Calculated properties

[DD-PBE0 on HSE06 geometries] C (Fd-3m), Be on C's site next to a vacancy of C, charge -3, spin 1/2, about Cs symmetry, nucleus: C with 4 C at 1.52 to 1.56 Å, 1.52 Å from the atom with the most spin, mean of 2 alike: isotropic ¹³C hyperfine coupling constant = -12.0 MHz, b(¹³C) (where A∥ = a + 2b) = 0.68 MHz, local spin population from Voronoi analysis = -0.003 electrons
[r²SCAN on HSE06 geometries] 4H-silicon carbide (P6₃mc), gallium-carbon pair (Ga(Si)–C(Si)), 4H polytype, charge 0, spin 1/2, on the hexagonal site of Si and the quasi-cubic site of Si, about Cs symmetry, nucleus: C with 1 C at 1.68 Å and 3 Si at 1.93 Å, 2.59 Å from the atom with the most spin (remark: in a test radical the isotropic part was over 25% off the all-electron value): isotropic ¹³C hyperfine coupling constant = 25.3 MHz, b(¹³C) (where A∥ = a + 2b) = 5.21 MHz